First-principles data

## amorphous Hf75Si25 oxide
r2SCAN results
remark: a learned potential made the glass
static relative permittivity: 13.772

## Al$_{0.63}$Hf$_{0.3}$Nb$_{0.07}$O$_{1.72}$ glass
r2SCAN results
remark: a learned potential made the glass
static relative permittivity: 13.004

## Hf$_{0.59}$Al$_{0.41}$O$_{1.79}$ glass
r2SCAN results
remark: a learned potential made the glass
static relative permittivity: 17.254

## SiH glass (atomic ratio Si:H = 79:21, mass density 2.302 g cm⁻³)
r2SCAN results
remark: a learned potential made the glass
static relative permittivity: 14.598

## Si$_{0.38}$Ba$_{0.28}$Pb$_{0.22}$Te$_{0.12}$O$_{1.5}$ glass
r2SCAN results
remark: a learned potential made the glass
static relative permittivity: 11.929

## amorphous Ge20Se50Te30
r2SCAN+rVV10 results
remark: a learned potential made the glass
static relative permittivity: 16.9

## Sb$_{0.31}$Te$_{0.31}$Se$_{0.3}$Ge$_{0.08}$ glass
r2SCAN results
remark: a learned potential made the glass
static relative permittivity: 33.371

## Al$_{0.63}$Ca$_{0.37}$O$_{1.32}$ glass
r2SCAN results
remark: a learned potential made the glass
static relative permittivity: 9.481

## HfTiZrO$_{x}$ glass (Hf:Ti:Zr = 51:39:10)
r2SCAN results
remark: a learned potential made the glass
static relative permittivity: 21.487

## Si$_{0.62}$Al$_{0.18}$P$_{0.13}$Mg$_{0.07}$O$_{1.9}$ glass
r2SCAN results
remark: a learned potential made the glass
static relative permittivity: 4.327

## Sn$_{0.73}$W$_{0.16}$In$_{0.11}$O$_{2.1}$ glass
r2SCAN results
remark: a learned potential made the glass
static relative permittivity: 15.045

## Hf$_{0.81}$Al$_{0.19}$O$_{x}$ glass
r2SCAN results
remark: a learned potential made the glass
static relative permittivity: 17.709